Calculated properties

amorphous In-Ga-Zn oxide (In:Ga:Zn = 4:2:3), nearest metal to an H on metal at an O vacancy holding two H (charge +2); LAK ΔSCF on r²SCAN geometries (remark: not checked against measurements; a learned potential made the glass); dispersion (1 s.d.) of indium 3d core-level shifts among the 4 such sites occupied by indium 0.24 eV
Lu-substituted wurtzite AlN (8.33% cation-site substitution), (0001) film at +3% biaxial strain, one quasi-random Al44Lu4N48 cell; LDA (remark: the same calculation in r2SCAN+rVV10 missed its lab check); ε∞ (E ⊥ c) 4.79; electronic contribution-only relative permittivity ε∞,33, 3 ∥ c 4.99